NO adsorbed on Rh(111) precovered with 1.3 hfac per nm², 1.57 nm² cell, hfac: hexafluoroacetylacetonate by r²SCAN+rVV10//rev-vdW-DF2 (remark: the same calculation in rev-vdW-DF2 missed its lab check on clean surfaces; the slab's lower magnetic state isn't used) => E_ads (negative if bound) -2.71 eV